## Co2Cu2Ni3 (R3m)
PBEsol+DMFT results
highest long-lived on-site d-electron moment in the paramagnetic (PM) phase: 0.958 μB
largest unscreened (instantaneous) d-shell local moment: 1.665 μB
ratio of the quasiparticle effective mass to the band mass: 2.303

## BeHg₂ZnTe₄ (R3m)
vdW-DF2 results
formation energy from the elements: -0.13 eV/atom

## Ba2Mg4Ni2ZnCd (P4mm)
GGA-PBEsol results
bulk elastic modulus: 40 GPa

## V₂PdCu (P4/mmm)
DFT-LDA results
bulk elastic modulus: 228 GPa